Calculated properties

compound & symmetry & system & theory & remark & result \\
\hline
SiO2 on Si0.5Ge0.5(001) strained to Si & - & Si dangling bond (backed by two Si and one Ge, a centre of the Pb family) near the interface, 0.9 Å into the Si0.5Ge0.5 from interface 1, total charge 0, reaction: Si-F + H2O → Si-OH + HF & r2SCAN+rVV10 + transition-state theory with a kT/h prefactor & one path at one site in one model; not checked against measurements & log10 k_−1 (k_−1 in s⁻¹, reverse step, ZPE-corrected) at 125 °C 2.0; log10 k_−1 (k_−1 in s⁻¹, reverse step, ZPE-corrected) at 400 °C 6.7 \\
amorphous InGaZnO4 (cooled at 3 K/ps) & - & In atom (with a share of the trapped electrons; neighbours O at 2.06, 2.21, 2.41 and 2.42 Å; nearest metal In at 2.85 Å; 2.13 Å from the defect) at an O vacancy with one H 2.1 Å away (charge -1; as H on metal; the missing O was bonded to 2 In, 1 Ga and 1 Zn; the metals nearest to the vacant site are In at 1.3 Å, In at 2.1 Å, Ga at 2.3 Å, Zn at 2.7 Å and Ga at 3.4 Å) & r2SCAN & not checked against measurements; a learned potential made the glass; metals trap two of the electrons, and in HSE06 such forms are almost never as stable as charge +1; without the cell's charged background, about 0.2 eV higher per unit of positive charge; with the core hole its sign may differ & initial-state In 1s core-level binding energy shift relative to the In average in the defect-free film 0.31 eV; defect-induced initial-state shift in the In 1s binding energy of the same atom 0.36 eV \\
gas-phase oxidative addition Ru(cymene) + CH4 → RuH(cymene)(CH3) & - & cymene: p-cymene & ωB97M-V//ωB97X-D3(BJ) (ωB97X-V for some structures) & this method missed its lab check on transition metals' reaction enthalpies & enthalpy of reaction at 298 K -81.7 kJ/mol; reaction Gibbs free energy (T = 100 °C, p = 1 bar) -23.1 kJ/mol; reaction Gibbs free energy (T = 200 °C, p = 1 bar) -7.2 kJ/mol; reaction Gibbs free energy (T = 300 °C, p = 1 bar) 8.5 kJ/mol; reaction Gibbs free energy (T = 400 °C, p = 1 bar) 23.9 kJ/mol \\
h-boron nitride & P6$_{3}$/mmc & H$_\text{i}$–N$_\text{B}$ complex, at the measured lattice, charge -2, spin 1/2, about C1 symmetry, nucleus: H with 1 N at 1.05 Å, part of the defect, 2.74 Å from the atom with the most spin & DD-PBE0 on HSE06 geometries & - & A$_{iso}$(¹H) -2.03 MHz; ¹H anisotropic hyperfine constant b (A∥ = a + 2b) 7.68 MHz; N↑ − N↓ in the atom's Voronoi cell 0.019 electrons \\
(010) β-Ga$_{2}$O$_{3}$ hydroxylated to 5.8 bridging and 5.8 terminal OH/nm² & - & C atom (in C2F3O2; bonded to 3 F and C) of the adsorbed product of the step OH* + CF3COOH → O2CCF3* + H2O, coverage 0.73 × 10¹⁴ cm⁻² & r2SCAN on r2SCAN+rVV10 geometries & the product may have lower forms & Bader charge on C in the ground state 1.90 e; net Bader charge of the core-ionized carbon atom, core-hole charge included 0.93 e; Bader electrons gained by the adsorbate upon core-hole creation (overestimates the charge transfer) 0.13 \\
normal spinel magnesium aluminate & - & Pd$_\text{Mg}$ & r2SCAN & the spin is unsure & number of unpaired electrons (q = +3) 1; number of unpaired electrons (q = +2) 2; number of unpaired electrons (q = +1) 3; number of unpaired electrons (q = 0) 2; number of unpaired electrons (q = -1) 1; number of unpaired electrons (q = -2) 0.0 \\
wurtzite aluminum nitride & P6$_{3}$mc & Si$_\text{Al}$–Be$_\text{Al}$ complex, charge +1, spin 1/2, about Cs symmetry, nucleus: Al with 4 N at 1.87 to 1.89 Å, 1.89 Å from the atom with the most spin & PBEsol on HSE06 geometries & the isotropic part lacks core polarization & a$_{iso}$(²⁷Al) -21.2 MHz; ²⁷Al anisotropic hyperfine constant b (A∥ = a + 2b) 0.89 MHz \\
the reaction Ru(PhEt)(chd)* → Ru(chd)* + PhEt* on Ru(10-11) & - & PhEt: ethylbenzene, chd: 1,3-cyclohexadiene & r2SCAN+rVV10//rev-vdW-DF2 & the same calculation in rev-vdW-DF2 missed its lab check; an adsorbed state has a lower form, perhaps behind a barrier; the path may rise further; only an estimate, as no saddle converged & E$_{a}$ from the adsorbed reactant 0.85 eV \\
gas-phase dissociative electron attachment e⁻ + MnMe(CO)3 → Mn(CO)3⁻ + CH3 & - & - & CCSD(T)//ωB97X-D3(BJ) & not checked against measurements; some of this molecule's thresholds have a large triples correction; a ground state's spin is unsure & thermochemical threshold E$_{th}$(0 K) 1.21 eV \\
amorphous indium gallium zinc oxide with an atomic ratio of In:Ga:Zn = 4:2:3 & - & O atom (of a hydroxyl; neighbours Ga at 1.89 Å (which has 5 O), Zn at 1.93 Å (4 O); H at 0.995 Å; 0.99 Å from the defect) at interstitial H (charge +1; as a hydroxyl; nearest metals Ga at 2.3 Å, Zn at 2.4 Å, Ga at 2.8 Å, In at 3.1 Å and Zn at 3.2 Å), broadening = 1 eV, energy calibrated to expt. ZnO peak & r2SCAN with half a core hole & such values missed their lab check; a learned potential made the glass & leading-edge position of the O K-edge XAS at σ$_{abs}$ = 0.25 Mb 534.17 eV; absorption-weighted mean photon energy ⟨E⟩ at the O K edge from 528 to 548 eV 540.20 eV; O K-edge absorption peak energy (single peak) 539.8 eV \\
bare, unpassivated (10-10) GaN & - & C atom (in C2H6N; bonded to 3 H and N; one of 2 alike) of reacted SiH(NMe2)3 (split into C4H13N2Si (on Ga and N) and C2H6N (on Ga)), coverage 1.01 × 10¹⁴ cm⁻² & r2SCAN+rVV10 & other products may be lower & C–H bond length 1.10 Å; C–N bond length 1.45 Å; vertical offset Δz from the highest non-H atom of the pre-adsorption surface 2.4 Å \\
aminated monoclinic HfO2(001), with 3.8 bridging NH2 and 3.8 bridging OH per nm², after adding 3.8 HF per nm² & - & one impact of a neutral 50 eV Ar atom, normal incidence, impact parameter 0.12 Å to F (0.3 Å above the top) and 1.94 Å to Hf (0.8 Å below the top), slab at 0 K & PBEsol on r2SCAN geometries & not checked against measurements; one trajectory, not a mean & lasting change in total energy on going from the undisturbed target and free incident particle to the relaxed target plus any departed particles at rest 3.13 eV \\
amorphous indium gallium zinc oxide with an atomic ratio of In:Ga:Zn = 1:4:1 & - & In atom (neighbours O at 2.07, 2.16, 2.18, 2.21 and 2.32 Å; H at 1.85 Å; nearest metal Ga at 3.02 Å; 1.85 Å from the defect) at interstitial H (charge -1; as H on metal; nearest metals In at 1.9 Å, Ga at 1.9 Å, Zn at 2.6 Å, Ga at 2.8 Å and Zn at 3.1 Å) & r2SCAN ΔSCF & not checked against measurements; a learned potential made the glass; usually not the lowest form at this charge; includes a lasting rearrangement of the glass; without the cell's charged background, about 0.2 eV higher per unit of positive charge & ΔE$_{B}$(In 3d) with respect to the pristine-film In average 0.12 eV \\
amorphous Al$_{2}$O$_{3}$/monolayer MoS$_{2}$ stack & - & O atom (bonded to 2 Al at 1.70 to 1.71 Å with an angle of 111°; 0.0 Å from the defect's centre; 1.6 Å into the amorphous Al2O3 from the interface) at an O dangling bond (backed by two Al) (charge -1; 1.6 Å into the amorphous Al2O3 from the interface) in a stack & PBEsol ΔSCF on HSE06+D3(BJ) geometries & atoms' shifts narrowly missed their lab check; one small model of the interface & O 1s binding energy shift with respect to the same atom without the defect -4.03 eV; O 1s initial-state shift referenced to the same atom without the defect -3.33 eV; final-state (screening) contribution to the O 1s binding energy shift relative to the same atom in the defect-free structure -0.70 eV \\
a regular Si-O bond near the interface of amorphous SiO2 on β-Ga2O3(-201) & - & 1.7 Å into the amorphous SiO2 from interface 1, total charge 0, reaction: Si-O + HF → Si-F + H-O & r2SCAN+rVV10 & one path at one site in one model; the bonds that change differ from those named; an end point may not be fully relaxed; the top is that of the reactants' approach, before the bond breaks; the reactants have a lower arrangement; not checked against measurements & forward activation energy 0.82 eV \\
the fifth transition state in the aqueous cleavage of the Si-N bond of Si(NH2)2(OH)-NHSiH3 (a cluster model of silicon nitride) by HF with acetic acid & - & 3 further explicit waters, etchant at 1 mol/L, its parts already together, associative path; at this point: 2 H transfers & B3LYP-D4/C-PCM & - & Si–N(leaving group) distance 1.856 Å; absolute value of the imaginary frequency 832 cm^-1 \\
(CH$_{3}$)$_{3}$CN-precovered Mo(321) (3.0 (CH$_{3}$)$_{3}$CN per nm²) with adsorbed NH$_{3}$ & - & supercell area of 1.67 nm² & RPBE//rev-vdW-DF2 & the same calculation in rev-vdW-DF2 missed its lab check on clean surfaces; the layer rearranges into a lower form than its reference; the search may have missed a lower arrangement of the layer; the clean surface's cell may differ in width & E$_{ads}$ − E$_{ads}$(clean surface), positive if weaker 0.46 eV \\
perovskite BaTiO3 with 1 Zn for Ti and 2 Ta for Ti in 8 formula units & - & lowest arrangement found, stress-free, space group Cm & r2SCAN+rVV10 & not checked against measurements & O character of the VBM 0.76; Zn character of the VBM 0.18; Ti character of the VBM 0.05; Ti character of the CBM 0.76; Ta character of the CBM 0.14; O character of the CBM 0.09 \\
otherwise hydrogen-terminated Si(110) surface & - & band of the symmetric Ge-H stretch of GeH3 bonded to Ge (mixed with the symmetric Ge-H stretch of GeH3 bonded to Si; one mode per cell) at the reacting site after the step Ge2H6(g) → GeH3* + GeH3* (at two bonded surface atoms (bare Si and bare Ge)), 1.3 nm² surface cell & r2SCAN+rVV10 & not checked against measurements; the product may have lower forms & absolute IR intensity A per cell (E-field perpendicular to the surface) 63 km/mol \\
ceria (CeO2) & Fm-3m & vacancy of O, net spin 0 μB at charge +2 and 1 μB at charge +1 & HSE06 & such values missed their lab check & E$_{rel}$ (q = +2, from the q = +1 geometry) 0.85 eV; Huang–Rhys factor for lattice relaxation after the charge-state change +1 → +2, evaluated in charge state +2 14; effective phonon frequency ħΩ for charge state +2 in the +2/+1 configuration coordinate diagram 57 meV; E$_{rel}$ (q = +1, from the q = +2 geometry) 0.67 eV; Huang–Rhys factor for lattice relaxation after the charge-state change +2 → +1, evaluated in charge state +1 12; effective phonon frequency ħΩ for charge state +1 in the +2/+1 configuration coordinate diagram 50 meV \\
hydrogen-covered silicon (001)-2×1 surface with its in-plane lattice parameter changed by −1.5% & - & neutral Te atom on Si's site, 2.29 nm² supercell & r2SCAN+rVV10 & includes a rearrangement of the surface & average Te–host bond length, third atomic layer, beneath a dimer row 2.56 Å \\
ruthenium aluminide & Pm-3m & Mg randomly substituted for Ru, Ru-site fraction 24%, overall site fraction 11.8/100 & PBEsol & - & mass per unit volume 6.54 g/cc; ΔV/V$_{0}$ vs. the defect-free crystal with equal site count (uncertainty ≥ 0.5 percentage points) 5.9 % \\
Ge(001)-(2×1) slab with the remaining surface sites passivated by hydrogen & - & band of the twist of BH2 bonded to two Ge (mixed with the wag of H bonded to B and Ge; one mode per cell) at the reacting site after the step B2H6(g) → BH3* + BH3(g) (at the two atoms of one dimer (bare Ge and bare Ge)), 2.6 nm² surface cell & PBEsol & the product may have lower forms & vibrational frequency in the harmonic approximation 893 cm^-1 \\
amorphous indium gallium zinc oxide with an atomic ratio of In:Ga:Zn = 2:1:3 & - & O atom (bonded to 2 Ga and 1 Zn; 3.17 Å from the defect) at an O vacancy (charge +2; the missing O was bonded to 2 Ga and 1 Zn; nearest metals Ga at 1.4 Å, Zn at 2.2 Å, Ga at 2.5 Å, Zn at 2.7 Å and Zn at 2.8 Å) & HSE06 on r2SCAN geometries & such values missed their lab check; a learned potential made the glass; includes a lasting rearrangement of the glass & ¹⁷O C_Q -3.38 MHz \\
clean monoclinic ZrO$_{2}$(-111) surface & - & F atom (bonded to C, and to Zr of the surface) of intact adsorbed CHF3, coverage 0.75 × 10¹⁴ cm⁻² & r2SCAN ΔSCF on r2SCAN+rVV10 geometries & not checked against measurements & chemical shift ΔE$_{b}$ of the fluorine 1s binding energy relative to fluorine bonded to carbon in CHF$_{3}$ vapour -0.81 eV; F 1s binding-energy shift excluding final-state relaxation, relative to F bound to C in gaseous CHF$_{3}$ 0.99 eV; core-hole screening part of the F 1s CLS relative to F bonded to C in an isolated CHF$_{3}$ molecule -1.80 eV \\
amorphous In-Zn oxide (In:Zn = 1:2) & - & O atom (bonded to 3 Zn; to 1 In and 3 Zn without the defect; 3.32 Å from the defect) at interstitial H (charge -1; as H on metal; nearest metals Zn at 1.6 Å, In at 1.9 Å, Zn at 2.1 Å, Zn at 2.6 Å and Zn at 3.2 Å) & r2SCAN & such values missed their lab check; a learned potential made the glass; usually not the lowest form at this charge & ¹⁷O C_Q -3.25 MHz; quadrupolar asymmetry parameter η$_{Q}$ 0.19 \\
a-GaZnO (Ga:Zn = 1:1) & - & Zn atom (neighbours O at 1.93, 1.99, 2.01 and 2.05 Å; nearest metal Zn at 3.16 Å; 2.34 Å from the defect) at interstitial H (charge +1; as a hydroxyl; nearest metals Zn at 2.3 Å, Ga at 2.6 Å, Ga at 2.6 Å, Zn at 2.6 Å and Zn at 2.7 Å) & HSE06 ΔSCF on r2SCAN geometries & not checked against measurements; a learned potential made the glass; without the cell's charged background, about 0.2 eV higher per unit of positive charge & ΔE$_{B}$(Zn 2p) with respect to the pristine-film Zn average 0.73 eV \\
Zn/Ta-substituted SrHfO$_{3}$ in the perovskite structure (1 Hf-site Zn and 2 Hf-site Ta per 8 f.u.) & - & minimum-energy configuration among those sampled, fully optimized, P-1 symmetry, a ≤ b ≤ c in pseudocubic notation & LDA & the same calculation in r2SCAN+rVV10 missed its lab check & soft-mode frequency along the a axis 183 cm^-1; soft-mode frequency ω$_{s}$ in the b direction 186 cm^-1; frequency of the soft mode polarized along c 192 cm^-1; relative contribution of the soft mode to the lattice dielectric constant along a 0.13; proportion of the ionic dielectric response along b arising from the soft phonon 0.20; soft-mode fraction of the ionic dielectric constant along c 0.09 \\
decomposition of adsorbed Al(CH$_{3}$)$_{3}$ to adsorbed Al(CH$_{3}$)$_{2}$ and CH$_{3}$ over Al/Ni-terminated NiAl(110) with 22.4 preadsorbed nickel atoms per square nanometer & - & supercell area of 0.94 nm² & RPBE//rev-vdW-DF2 & this method puts whole depositions too far uphill; the surface itself rearranges; the program warned about an electronic state; the layer rearranges into a higher form than its reference, and a lower one may exist; an adsorbed state may be short-lived; the layer rearranges into a lower form than its reference & energy of reaction with all species adsorbed separately 0.06 eV \\
SiO2 & P3121 & (01-12) surface, α-quartz structure, 16.0 Å slab, relaxed in the 1×1 cell, cut between atomic planes 0.23 Å apart, with O outermost on one side and Si on the other, on the side cut with O outermost, for the O atom 0.12 Å below the outermost atom & r2SCAN & a lower magnetic state may have been missed; may depend on the slab's thickness; the slab may have begun to change phase, so it may depend on the thickness; the clean faces are a reconstruction, which may need heat to form; the indices depend on the axes' setting, which may be turned 180° about c from the usual one & outward displacement from the ideal bulk position -1.04 Å; lateral atomic relaxation from the bulk-truncated position 0.10 Å; Bader charge -1.62 e; shortest oxygen-silicon distance 1.628 Å \\
H-covered Ge(001)-2×1 & - & reaction SnH4(g) + H* → SnH3* + H2(g) (exchange with a surface group; the two bonds swap partners) at a surface Sn atom next to Ge, 2.56 nm² cell & HSE06-D3(BJ)//r2SCAN+rVV10 & not checked against measurements & E$_{a}$ from the adsorbed state 1.28 eV; E$_{TS}$ − E(separated reactants) 0.90 eV; reverse barrier from the adsorbed products 1.90 eV; energetic span δE, max(E$_{j}$ − E$_{i}$) with state j after state i, desorption included 1.28 eV \\
amorphous Ga-Zn oxide (Ga:Zn = 2:1) & - & Ga atom (bonded to 4 O; 3.74 Å from the defect) at an O vacancy holding one H (charge +1; as H on metal; the missing O was bonded to 2 Ga and 1 Zn; nearest metals Ga at 2.1 Å, Zn at 2.4 Å, Ga at 2.5 Å, Ga at 2.6 Å and Zn at 3.2 Å) & HSE06 on r2SCAN geometries & such values missed their lab check; a learned potential made the glass; the sign means little, as η is near 1 & nuclear quadrupole coupling constant C_Q of ⁷¹Ga 20.0 MHz \\